Calculated properties

CrCo2B4 (Immm) by r2SCAN -> lattice constant a 2.911 Å, lattice constant b 2.954 Å, lattice constant c 12.23 Å, density 6.730 g/cm³, mean distance to the nearest neighbour 1.893 Å